First-principles data

Sr2Au4Zn5 (space group Fmmm) by r2SCAN meta-GGA -> strontium 4d density of states at the Fermi energy per eV per strontium atom 0.69, gold 5d density of states at the Fermi energy per eV per gold atom 0.055, zinc 3d density of states at the Fermi energy per eV per zinc atom 0.007